Calculated properties

| Compound | Theory | Result |
|---|---|---|
| Au/Pd(100) (T = 490 K, F = 100 ML/s) | VASP (PBE) | surface diffusion barrier on terraces 0.601 eV; downward interlayer diffusion barrier 0.497 eV; log₁₀ of the surface density of islands in 1/cm² 12.75; fraction of the seed layer still exposed at 1 ML 3.80 %; fraction of atoms exchanged into the seed layer 0.4 % |
| Cu/Rh(100) (T = 360 K, F = 0.5 ML/s) | VASP (PBE) | surface diffusion barrier on terraces 0.561 eV; downward interlayer diffusion barrier 0.402 eV; log₁₀ of the surface density of islands in 1/cm² 12.83; fraction of the seed layer still exposed at 1 ML 7.52 %; fraction of atoms exchanged into the seed layer 0.0 % |
| palladium homoepitaxy on the (100) surface with −2% lattice strain, a growth temperature of 505 K and a growth rate of 0.5 ML/s | VASP (PBE) | surface diffusion barrier on terraces 0.698 eV; log₁₀ of the surface density of islands in 1/cm² 12.23; fraction of the seed layer still exposed at 1 ML 23.9 %; fraction of atoms exchanged into the seed layer 0.0 % |
| Pd on Rh(100), at 480 K and 10 ML/s | VASP (PBE) | surface diffusion barrier on terraces 0.694 eV; log₁₀ of the surface density of islands in 1/cm² 12.74; fraction of the seed layer still exposed at 1 ML 18.9 %; fraction of atoms exchanged into the seed layer 0.0 % |
| Ag on Pd(100), at 380 K and 100 ML/s | VASP (PBE) | surface diffusion barrier on terraces 0.474 eV; downward interlayer diffusion barrier 0.469 eV; log₁₀ of the surface density of islands in 1/cm² 12.86; fraction of the seed layer still exposed at 1 ML 18.4 %; fraction of atoms exchanged into the seed layer 0.0 % |
| Cu/Pd(100) (T = 390 K, F = 0.3 ML/s) | VASP (PBE) | surface diffusion barrier on terraces 0.666 eV; downward interlayer diffusion barrier 0.515 eV; log₁₀ of the surface density of islands in 1/cm² 12.81; fraction of the seed layer still exposed at 1 ML 0.964 %; fraction of atoms exchanged into the seed layer 0.2 % |